{"formula": "NiIr₂ (001)", "sg": "I4/mmm, #139", "case": "5.4 Å thin film", "xc": "r2SCAN", "mean distance to the nearest neighbour [Å]": 2.550, "distance between the film's outermost nuclei [Å]": 3.385, "shortest distance between two atoms [Å]": 2.550}
{"formula": "NiCoCuO₄", "sg": "Imma, #74", "case": "neutral Ni antisite on the Co site, supercell size: 28 atoms", "xc": "r2SCAN", "mean outward shift of the defect site's first shell of neighbours [Å]": 0.018, "largest shift of a host atom [Å]": 0.024}
{"formula": "Al₃Pt₂Ni₂Si₅", "sg": "Fmm2, #42", "xc": "r2SCAN", "remark": "doubtful", "density of states within about 0.4 eV of the Fermi level [states/eV per atom]": 0.237}
{"formula": "Ge₂SeTe", "sg": "R3m, #160", "xc": "LDA", "hole mass (harmonic mean over directions) [m_e]": 0.248}
{"formula": "Rb2ReI6", "sg": "Fm-3m", "case": "(111) surface, 19.4 Å film", "xc": "HSE06", "remark": "not the ground state", "calculated band gap [eV]": 2.14}
{"formula": "AlInAuCuTe₄", "sg": "I4̄, #82", "xc": "r2SCAN", "mean electron effective mass [electron masses]": 0.05}
{"formula": "MoTiW₂Te₈", "sg": "Pmm2, #25", "case": "Sb-for-Ti substitution, substitution level 1/4", "xc": "r2SCAN", "remark": "doubtful: it includes the strain energy of another functional's geometry", "substitution energy [eV]": 3.51}
{"formula": "Zn₃LaMg₂", "sg": "P6/mmm, #191", "case": "Hg-for-Zn substitution, substitution level 1/18", "xc": "r²SCAN-L", "density of states within about 0.4 eV of the Fermi level [states/eV per atom]": 0.448}
{"formula": "Ge₃Si₇C₂", "sg": "P3m1, #156", "xc": "PBEsol", "density of states within about 0.4 eV of the Fermi level [states/eV per atom]": 0.113}
{"formula": "Mo₄P₃As₅", "sg": "Cm, #8", "xc": "rev-vdW-DF2", "density of states within about 0.4 eV of the Fermi level [states/eV per atom]": 0.356}
{"formula": "Hf₄CaSr₃O₁₂", "sg": "Pm, #6", "case": "Sc-for-Hf substitution (site 2 of 2), substitution level 1/8", "xc": "r²SCAN+rVV10", "remark": "doubtful: it includes the strain energy of another functional's geometry", "substitution energy [eV]": 3.18}
{"formula": "Pb₂ZnCdAs₄", "sg": "I4̄, #82", "xc": "SG4", "density of states within about 0.4 eV of the Fermi level [states/eV per atom]": 0.130}
{"formula": "Zr₄C₂SbS", "sg": "P6̄m2, #187", "case": "neutral Zr vacancy (site 2 of 2), supercell size: 32 atoms", "xc": "HISS", "density of states within about 0.4 eV of the Fermi level [states/eV per atom]": 0.301}
{"formula": "Y4Sc3InN8", "sg": "R3m", "case": "neutral Y vacancy (site 4 of 4), 48-atom cell", "xc": "PBEsol", "remark": "doubtful", "net spin moment of the cell [μB]": 0.979}
{"formula": "In₃RhCa₂", "sg": "R3̄m, #166", "xc": "PBEsol", "density of states within about 0.4 eV of the Fermi level [states/eV per atom]": 0.530}
{"formula": "LaRhSi", "sg": "P213", "case": "(001) surface, 12.7 Å film", "xc": "PBEsol", "calculated band gap [eV]": 0.00, "experiment": "bulk LaRhSi (cubic, P213): band gap = 0 eV (a metal, no gap)"}
{"formula": "Cd₂Pb₄S₃Se₃ (010)", "sg": "C2/m, #12", "case": "18.5 Å thin film", "xc": "MS1", "calculated smallest direct gap [eV]": 0.795}
{"formula": "ZnAg₂GeS₄", "sg": "Pmn2₁, #31", "case": "Hg-for-Zn substitution, substitution level 1/4", "xc": "HSE06", "remark": "doubtful: it includes the strain energy of another functional's geometry", "substitution energy [eV]": 1.38}
{"formula": "face-centered tetragonal indium", "case": "substitutional Au, substitution level 1/32", "xc": "PBEsol", "substitution energy [eV]": -0.04}
{"formula": "In3Se4", "sg": "C2/m", "case": "(110) surface, 3.8 Å film", "xc": "HSE06", "remark": "doubtful: a missing or small moment may come from starting with too little spin, or none", "density of states within about 0.2 eV of the Fermi level [states/eV per atom]": 0.793}
{"formula": "CrAgRb₂Cl₆", "sg": "R3̄, #148", "xc": "r²SCAN+rVV10", "largest spin moment on one atom [μB]": 2.851}
{"formula": "AlB2-type chromium diboride", "case": "Al-for-Cr substitution, doped with 25% aluminum", "xc": "HSE12s", "density of states within about 0.4 eV of the Fermi level [states/eV per atom]": 0.158, "spin polarisation near the Fermi level [%]": 14.12, "net spin moment of the cell [μB]": 7.163, "largest spin moment on one atom [μB]": 2.617}
{"formula": "Pt₃Ti₃Ge₂Si (100)", "sg": "Imm2, #44", "case": "6.2 Å thin film", "xc": "HSE06", "remark": "doubtful: it includes the strain energy of another functional's geometry", "surface energy [J/m²]": 2.27}
{"formula": "Mo₆C₂AsP", "sg": "Amm2, #38", "xc": "HISS", "remark": "doubtful: the cell and its end members may not have kept one structure", "energy of mixing from Mo3CAs and Mo3CP in the Cmcm structure [meV/atom]": 10.68}
{"formula": "NbTa₂Sb", "sg": "P4₂/mmc, #131", "case": "neutral Nb vacancy, supercell size: 32 atoms", "xc": "rev-vdW-DF2", "density of states within about 0.4 eV of the Fermi level [states/eV per atom]": 0.634}
{"formula": "TiCuGe", "sg": "I4/mmm, #139", "case": "Al-for-Ge substitution, substitution level 1/18", "xc": "MACE-MPA-0 (machine-learned potential)", "substitution energy [eV]": 0.71}
{"formula": "Li6S2Se", "sg": "C2/m", "case": "As substituting for S, 1 in 8", "xc": "HSE06", "remark": "doubtful: it includes the strain energy of another functional's geometry", "substitution energy [eV]": 3.62}
{"formula": "Ni₅Pt", "sg": "P4/mmm, #123", "xc": "r²SCAN+rVV10", "volume [Å³ per atom]": 11.4}
{"formula": "Cd₃Zn₅Te₈", "sg": "P1, #1", "xc": "SOGGA", "remark": "doubtful: it includes the strain energy of another functional's geometry", "formation energy [eV per atom]": -0.21}
{"formula": "Pb4S3Se", "sg": "R-3m", "xc": "r2SCAN", "lattice constant a [Å]": 4.260, "lattice constant c [Å]": 41.73}
{"formula": "HfSnO4", "case": "(001) film, about 10 Å thick (on the ordered crystal's own axes), with S for the outermost O", "xc": "GAM", "ionization potential [eV]": 6.72}
{"formula": "In3Al2N3As2", "sg": "Cm", "case": "neutral N vacancy (site 2 of 3), 30-atom cell, from the pure elements", "xc": "PET-OMat-S (machine-learned potential)", "formation energy [eV]": 1.65}